Hf2CN (#141)
functional: HSE06
density of states N(E) averaged over approximately EF ± 0.4 eV: 0.181 states/eV per atom

Pd2Ni2Zn3 (#166), (10-11) slab, 10.5 Å thick layer
functional: r2SCAN
E_surf: 1.6 J m-2

BaLa2Se3 (P-3m1), neutral Se vacancy (next to 3 Ba and 3 La), 24-atom cell, from the pure elements
functional: WC
remark: doubtful: it includes the strain energy of another functional's geometry
formation energy: 5.1 eV

orthorhombic LaInO3 (#62), Si substitutional on In, substitution level 1/8
functional: r2SCAN
lattice parameter along the a axis: 5.898 Å
unit-cell parameter b: 8.209 Å
lattice parameter c: 5.716 Å
average bond length at the dopant site (6 nearest neighbors): 1.855 Å
per-atom volume change ΔV/V0: -1.710 %

Co2CuAl3 (#123)
functional: BLYP
density of states N(E) averaged over approximately EF ± 0.2 eV: 0.398 states/eV per atom

ScHf2ZrN4 (#10), S substitutional on N (next to 3 Hf, 1 Sc and 2 Zr), substitution level 1/16
functional: HSE06
substitutional energy: 2.6 eV

ZrSSe (#31), free-standing 2D crystal, 5 monolayers
functional: LDA
electron band mass: 0.67 m_0

InGa3V4O16 (#5)
functional: r2SCAN
E_f: -2.3 eV atom⁻¹

SrAl2P2 (#194)
functional: LDA
calculated E_LUMO − E_HOMO: 0.045 eV

TaVMo8Si6 (#5), neutral Si-site vacancy (next to 8 Mo and 2 Si), 32-atom supercell, elemental reference states
functional: vdW-DF-cx
remark: doubtful: it includes the strain energy of another functional's geometry
formation energy: 2.5 eV

NiAl5 (#140)
functional: PBEsol
density of states N(E) averaged over approximately EF ± 0.4 eV: 0.289 states/eV per atom

In2Al5GaTe4S4 (#8)
functional: LC-ωPBE+SOC
remark: doubtful: it includes the strain energy of another functional's geometry
mixing energy relative to InGa3Te2S2 and InAl3Te2S2 in the P3m1 structure: 4.102 meV/atom

La2YRhPd2Sn3 (#38), (010) slab, 19.6 Å thick layer
functional: HSE06
density of states N(E) averaged over approximately EF ± 0.2 eV: 0.340 states/eV per atom

TiNb2Mn3 (#123)
functional: PBEsol
lowest Γ-point phonon frequency excluding acoustic modes (imaginary reported as negative): 98.74 cm-1

ZrSi2 (#15)
functional: r2SCAN
lattice parameter along the a axis: 3.688 Å
unit-cell parameter b: 14.88 Å
lattice parameter c: 3.664 Å

Cs2CrF6 (#225), (110) slab, 9.4 Å thick layer
functional: N12-SX
net magnetic moment μ: 0.2 μB per atom

TaAs2, thin film exposing the (101) face, thickness ≈ 10 Å, P substituted for the outermost As
functional: LDA
density of states N(E) averaged over approximately EF ± 0.2 eV: 0.459 states/eV per atom

V3SnO8 (P1)
functional: PBEsol
remark: doubtful: it relaxed to a cell whose proportions differ from the given one's by over 8%
density of states N(E) averaged over approximately EF ± 0.4 eV: 0.392 states/eV per atom
DOS spin polarization near EF: 82.42 %
largest on-site spin moment: 0.949 μB

FeCo3Ni3 (#160), (11-20) slab, 4.9 Å thick layer
functional: PBEsol
net magnetic moment μ: 1.5 μB per atom

In7GaSe4S4 (P1), neutral Se interstitial, 32-atom cell
functional: M06-HF
calculated maximum bandgap in the neighbourhood of the Fermi energy: 5.760 eV
calculated E_LUMO − E_HOMO: 5.760 eV

Hg3Zn5SSe7 (#6), neutral native S interstitial, calculated in a cell of 32 atoms
functional: HSE06
calculated maximum bandgap in the neighbourhood of the Fermi energy: 1.275 eV
calculated E_LUMO − E_HOMO: 1.275 eV

TlNO2 (#152)
functional: r2SCAN
remark: doubtful
orientationally averaged effective hole mass (harmonic average): 1.567 m_0

σ-Ni2P2O7, neutral O-site vacancy (site 1 of 4), calculated in a cell of 44 atoms
functional: PBEsol
remark: not the ground state
calculated maximum bandgap in the neighbourhood of the Fermi energy: 0.807 eV
calculated E_LUMO − E_HOMO: 0.807 eV

Ta3In, thin film exposing the (110) face, thickness ≈ 7 Å, Pb substituted for the outermost In
functional: mBEEF
density of states N(E) averaged over approximately EF ± 0.2 eV: 0.872 states/eV per atom